Computed values

Q: What does DFT-PBEsol give for orthorhombic ordered Zr0.5Ti0.5Si2 (Amm2, orthorhombic) (uniaxially strained by +1% along [010])?
A: The volume is 15.4 Å³/atom.

Q: What does HSE06@PBE give for 8H-zinc sulfide (P6_3mc, hexagonal) (under biaxial strain of -3% in the (0001) plane)?
A: The calculated band gap is 3.21 eV.
In the lab, unstrained ZnS (8H, P63mc) shows a band gap of 3.83 eV.

Q: What does DFT-PBE give for monoclinic ordered Al0.25In0.25Ga0.5Sb (Pm, monoclinic) (under biaxial strain of +1.6% in the (001) plane) (remark: doubtful: the k-mesh, or the interpolation on it, may be too coarse)?
A: The volume is 32.3 Å³/atom.

Q: What does DFT-PBE give for hexagonal Sn3P4 (P6_3/m, hexagonal)?
A: The energy of formation is 0.24 eV/atom.